DFT results

According to r2SCAN+rVV10, the ligand transfer F* + NbCl5 → Cl* + NbFCl4, which hands Cl to a top Li atom (originally bonded to 5 F) on LiF(100) (1.18 nm² cell) (remark: not checked against measurements) has an adsorption energy before reaction (negative if bound) of -1.26 eV, a reaction energy from the separated reactants to the separated products of 0.05 eV, a ΔE_rxn (separated reactants → adsorbed products, before desorption) of -1.00 eV and an energy of the desorbed gaseous product relative to its adsorbed state of 1.05 eV.
At the RPBE ΔSCF on r2SCAN+rVV10 geometries level, an N atom (bonded to C and Mo, and to Ru of the surface) of intact adsorbed Mo(NtBu)2(NMe2)2 on bare Ru(0001) (coverage 0.63 per nm²) (remark: its lab check passed, but had no case like this; partly dissociated, with a bond stretched by over 18%) shows a BE(N 1s) relative to the Fermi edge with single-line experimental calibration of 397.09 eV.
At the RPBE on rescaled r2SCAN geometries level, cleavage along a (100) plane doped with Pb at Mo sites in molybdenum (Im-3m, No. 229) (2.52 Pb per nm² or 1 per 4 primitive cells of the plane, neutral cell, cut between atomic planes 1.58 Å apart) (remark: not checked against measurements; may be of another magnetic state) shows a change in rigid work of separation per Pb atom relative to the pure crystal of -3.50 eV, an ideal cleavage strength (rigid separation, estimated at the opening where the r2SCAN stress peaks) of 29.8 GPa and a relative change in maximum cleavage stress with respect to the pristine crystal, estimated at the separation where the r²SCAN traction peaks of -19.8 %.
At the DD-PBE0 on r2SCAN geometries level, an interstitial W atom in a-SiC:H with 42% H (charge +2, Fermi level at mid-gap, mean over cells' lowest sites) (remark: not checked against measurements; the glass is a bond-switching model) shows a solution energy relative to a free W atom of -1.85 eV.
According to r2SCAN, substitutional Sn on an In site near the amorphous HfO2/amorphous In3GaZn2O8 interface (1.8 Å into the amorphous In3GaZn2O8 from interface 2, at a site bonded to 6 O, Fermi level at the VBM of amorphous In3GaZn2O8, against grey Sn and tetragonal In) (remark: one site in one model; not checked against measurements) has an E_f (q = +1) of -1.08 eV.
At the PBEsol level, amorphous solid Ru65Nb35 (melt-quenched) (remark: a learned potential made the glass) shows a mass density ρ of 10.7 g/cm3.
At the r2SCAN ΔSCF on r2SCAN+rVV10 geometries level, a surface Ti atom (bonded to 5 O, and to F of the adsorbate; 1.6 Å below the adsorbate-free surface's top heavy atom; one of 2 alike) beside intact adsorbed ClF3 on hydroxylated (001) surface of anatase TiO2 with 4.7 terminal OH groups per nm² (coverage 0.78 per nm²) (remark: its lab check passed, but had no case like this; the real surface's full reconstruction is left out; partly dissociated, with a bond stretched by over 18%; its calibration, in a metal, may not carry over; less sure for a transition metal in a compound) shows an EB(Ti 2p3/2) (adsorbate-free surface E_vac = 0, calibrated to one experimental line) of 463.62 eV.
According to rev-vdW-DF2, an α-In2Se3-type In2Te3 bilayer with the fourfold sides facing outward, sliding AbBcA BaCcB → AbBcA CbAaC (sites lettered from the bottom, anions in capitals) (remark: not checked against measurements; a layer's own planes slip at some shifts, so it may keep its form only by symmetry; sensitive to the choice of valence shells) has an interlayer binding energy Eb of 18.78 meV Å⁻².
At the HSE06-D3(BJ)//r2SCAN+rVV10 with a ωB97M-V cluster correction level, the etch step (*O)2SiF2 + ClF3(g) → (*O)SiF3 + *OClF2 (ClF3 breaking the Si-O back bond; once the site has reacted with 1 HF) on amorphous SiO2 with a surface OH density of 4.1 nm⁻² (at the Si that starts bonded to F at 1.57, F at 1.58, O at 1.60 and O at 1.61 Å, whose 1.61 Å bond breaks, 1.45 nm² cell) (remark: not checked against measurements; one patch of a glass that a learned potential made; one site of one small amorphous model; the surface is metastable, as it has a lower form) shows a reactant adsorption energy (negative if bound) of -0.43 eV and a product energy minus the sum of the isolated reactant energies of -0.50 eV.
At the r2SCAN level, the 10 non-hydroxyl O atoms (those within 4 Å of the defect) at interstitial H (charge -1; as a hydroxyl; nearest metals In at 2.8 Å, In at 2.9 Å, Ga at 2.9 Å, In at 3.0 Å and In at 3.1 Å) in amorphous indium-gallium oxide (2:1 In:Ga) (remark: not checked against measurements; a learned potential made the glass; metals trap two of the electrons, and in HSE06 such forms are almost never as stable as charge +1; includes a lasting rearrangement of the glass; without the cell's charged background, about 0.2 eV higher per unit of positive charge) shows an initial-state contribution to the mean oxygen 1s binding-energy shift from the same atoms in the absence of the defect of -0.05 eV.
According to r2SCAN+rVV10, an N atom (bonded to H, C and N; donating an H bond to O) of intact adsorbed 1,2,4-triazole on hydroxyl-covered monoclinic ZrO2(-111) with a bridging OH density of 4.5 × 10¹⁴ cm⁻² (coverage 0.75 per nm²) has a bond length d(N-H) of 1.04 Å, a bond length d(N-C) of 1.34 Å, a d(N–N) of 1.35 Å, a H···acceptor distance of the hydrogen bond donated to O of 1.78 Å and a height above the topmost non-hydrogen atom of the adsorbate-free surface of 1.5 Å.
At the r2SCAN+rVV10//rev-vdW-DF2 level, the reaction HCOOH* → HCO* + OH* on Rh(111) precovered with 1.9 (MeCp) per nm² (1.57 nm² cell) (remark: not checked against measurements; the slab's lower magnetic state isn't used) shows a reaction energy for separately adsorbed reactants and products of -0.36 eV.
According to PBEsol on HSE06 geometries, a Si dangling bond (backed by three Si) with N in place of the Si (charge 0; 1.0 Å into the Si from the interface; nearest its centre are N at 0.0 Å, Si at 1.8 Å and Si at 1.8 Å) in a stack of HfO2/Si(001) (remark: atoms' shifts narrowly missed their lab check; one small model of the interface) has an initial-state ΔBE(Si 2p) due to the defect (single atom, lower ΔBE of 2 site types 1.8 Å from defect center) of 0.78 eV, a defect-induced ΔEB(Si 2p) (initial state, one atom 1.8 Å from the defect center, higher of 2 distinct values there) of 0.86 eV, a Si 2p ΔBE due to the defect (initial state, single atom, r = 1.9 Å from the defect centre) of 0.58 eV, an O 1s ΔBE due to the defect (initial state, single atom, r = 3.0 Å from the defect centre) of 0.09 eV, a Si 2p ΔBE due to the defect (initial state, single atom, r = 3.1 Å from the defect centre) of -0.16 eV and a Si 2p ΔBE due to the defect (initial state, single atom, r = 3.2 Å from the defect centre) of -0.12 eV.
According to r2SCAN+rVV10, rock salt Al0.67Sc0.33N with Ca on 2.08% of the cation sites and Ti on 2.08% of the cation sites (stress-free, one quasi-random Al30Sc16TiCaN48 cell) has an effective coordination number around Al of 5.8, a mean bond length at Al sites of 2.074 Å, an effective coordination number around Sc of 5.9, a mean bond length at Sc sites of 2.167 Å, an effective coordination number around Ca of 5.9 and a mean bond length at Ca sites of 2.241 Å.
At the HSE06 level, Ge replacing Al adjacent to N replacing O in alpha-aluminium oxide (R-3c, No. 167) (charge +1, spin 1/2, about C1 symmetry, nucleus: Al with 5 O at 1.82 to 1.98 Å and 1 N at 2.05 Å, 2.05 Å from the atom with the most spin) (remark: the isotropic part lacks core polarization) shows an isotropic ²⁷Al HFCC of -4.64 MHz and an axial part b of the aluminum-27 hyperfine interaction (A∥ = A_iso + 2b) of 2.62 MHz.
At the HSE06 level, Nb replacing Al in magnesium aluminum oxide spinel (with the pure elements as reservoirs) (remark: a hybrid suits this metal reservoir poorly; not checked against measurements) shows a defect formation energy at mid-gap of 2.91 eV, a favoured charge state with the Fermi energy at the middle of the band gap of 1 e, a formation energy at the VBM for charge state +2 of -3.96 eV, a formation energy at the VBM for charge state +1 of -0.68 eV, a formation energy at the VBM for charge state 0 of 3.83 eV and a formation energy at the VBM for charge state -1 of 9.57 eV.